We ran DFT (LDA) on Rh3Nb (Pm-3m, #221) (biaxial ε∥ = -3%, (111) plane) and found that its electronic DOS in a window of about ±0.2 eV centered on the Fermi energy is 0.522 states/eV per atom, its average Fermi velocity is 5.627 10⁵ m/s, its energy relative to the unstrained structure is 57.35 meV/atom and its average in-plane stress (tensile positive) is -23.27 GPa.
When Ag3Mo (Pmmm, #47) is calculated with DFT (r2SCAN) (remark: doubtful), the average Fermi velocity is 3.700 10⁵ m/s.
We ran hybrid DFT (HSE06) on NiPdScMg (F-43m, #216) and found that its electronic DOS in a window of about ±0.2 eV centered on the Fermi energy is 0.492 states/eV per atom, its average Fermi velocity is 6.968 10⁵ m/s, its isotropic shear modulus μ (Hill approximation) is 31.51 GPa, its Young's modulus (Voigt–Reuss–Hill average) is 85.90 GPa, its elastic stiffness c11 is 128.6 GPa and its elastic stiffness c12 is 92.54 GPa.
When Cu4ZrMg2Ge (P4/mmm, #123) is calculated with SevenNet-0 (machine-learned potential), the minimum optical phonon frequency ω_min at the Γ point (imaginary modes negative) is 32.40 1/cm.